First-principles data

At the r2SCAN+D3(BJ) level, a sheet of Sc2BiSbTe6 (space group Cm) (1 layer) shows a formation energy from the elements of -0.7 eV per atom.
At the GGA-PBEsol level, a (1 0 0) slab of CeRh2B2C (space group No. 139) (5.7 Å film) shows an E_surf of 2.3 J/m².
At the optB88-vdW level, Hf2V2SiGe (space group No. 63) shows an electronic DOS in a window of about ±0.4 eV centered on the Fermi energy of 0.594 states/eV per atom.
At the DFT-LDA level, a P substitutional on C (P_C) (site 3 of 5) in TiSi4C5 (space group No. 8) (6.67% P) (remark: doubtful) shows a total spin magnetic moment of the cell of 0.162 Bohr magnetons and a maximum atom-resolved spin moment of 0.027 Bohr magnetons.